## gas-phase reaction Si(tBu)F3 → SiHF3 + Me2C=CH2
transition-state theory on r2SCAN-D4//PBE0-D3(BJ) results
remark: not checked against measurements
lg(k∞/s⁻¹) at T = 200 °C: -22.5
lg(k∞/s⁻¹) at T = 300 °C: -16.2
lg(k∞/s⁻¹) at T = 400 °C: -11.8

## gas-phase reaction GaH2(OMe) → GaH3 + HCHO
transition-state theory on ωB97M(2)//PBE0-D3(BJ) results
remark: not checked against measurements; the saddle lies below the separated products
lg(k∞/s⁻¹) at T = 200 °C: -3.4
lg(k∞/s⁻¹) at T = 300 °C: -0.5
lg(k∞/s⁻¹) at T = 400 °C: 1.6

## gas-phase reaction Ga(NEt2) → GaH + EtN=CHMe
transition-state theory on PBE0-D3(BJ) results
remark: not checked against measurements; the saddle lies below the separated products
lg(k∞/s⁻¹) at T = 200 °C: -0.7
lg(k∞/s⁻¹) at T = 300 °C: 1.9
lg(k∞/s⁻¹) at T = 400 °C: 3.7

## gas-phase reaction SiH2(NMe2)2 → SiH3(NMe2) + MeN=CH2
transition-state theory on ωB97M(2)//PBE0-D3(BJ) results
remark: not checked against measurements
lg(k∞/s⁻¹) at T = 200 °C: -20.3
lg(k∞/s⁻¹) at T = 300 °C: -14.4
lg(k∞/s⁻¹) at T = 400 °C: -10.3

## gas-phase reaction Si(nPr)4 → SiH(nPr)3 + propene
transition-state theory on r2SCAN-D4//PBE0-D3(BJ) results
remark: not checked against measurements
lg(k∞/s⁻¹) at T = 200 °C: -23.1
lg(k∞/s⁻¹) at T = 300 °C: -16.7
lg(k∞/s⁻¹) at T = 400 °C: -12.1

## gas-phase reaction GaMe2(NEt2) → GaMe2(NHEt) + C2H4
transition-state theory on r2SCAN-D4//PBE0-D3(BJ) results
remark: not checked against measurements
lg(k∞/s⁻¹) at T = 200 °C: -16.6
lg(k∞/s⁻¹) at T = 300 °C: -11.3
lg(k∞/s⁻¹) at T = 400 °C: -7.5

## gas-phase reaction SiH3(CF3) → SiH2 + CHF3
transition-state theory on ωB97M-V//PBE0-D3(BJ) results
remark: not checked against measurements
lg(k∞/s⁻¹) at T = 200 °C: -20.1
lg(k∞/s⁻¹) at T = 300 °C: -14.2
lg(k∞/s⁻¹) at T = 400 °C: -10.0

## gas-phase reaction B(OMe)3 → BH(OMe)2 + HCHO
transition-state theory on ωB97M-V//PBE0-D3(BJ) results
remark: not checked against measurements
lg(k∞/s⁻¹) at T = 200 °C: -21.0
lg(k∞/s⁻¹) at T = 300 °C: -14.9
lg(k∞/s⁻¹) at T = 400 °C: -10.6

## the gas-phase reaction TiCp(OiPr)3 → TiCp(OH)(OiPr)2 + propene
transition-state theory on ωB97M-V//PBE0-D3(BJ) results
remark: not checked against measurements
lg(k∞/s⁻¹) at T = 200 °C: -14.1
lg(k∞/s⁻¹) at T = 300 °C: -9.3
lg(k∞/s⁻¹) at T = 400 °C: -5.9

## gas-phase reaction Ti(NMe2)3(OiPr) → Ti(NMe2)3(OH) + propene
transition-state theory on ωB97M(2)//PBE0-D3(BJ) results
remark: not checked against measurements
lg(k∞/s⁻¹) at T = 200 °C: -16.0
lg(k∞/s⁻¹) at T = 300 °C: -10.8
lg(k∞/s⁻¹) at T = 400 °C: -7.1

## gas-phase reaction ZrCl3(NEtMe) → ZrHCl3 + MeN=CHMe
transition-state theory on CCSD(T)//PBE0-D3(BJ) results
remark: not checked against measurements; the saddle lies below the separated products
lg(k∞/s⁻¹) at T = 200 °C: -6.3
lg(k∞/s⁻¹) at T = 300 °C: -2.9
lg(k∞/s⁻¹) at T = 400 °C: -0.5

## gas-phase reaction Pb(NMe2)4 → PbH(NMe2)3 + MeN=CH2
transition-state theory on r2SCAN-D4//PBE0-D3(BJ) results
remark: not checked against measurements; the program warned about an electronic state
lg(k∞/s⁻¹) at T = 200 °C: 4.5
lg(k∞/s⁻¹) at T = 300 °C: 6.4
lg(k∞/s⁻¹) at T = 400 °C: 7.7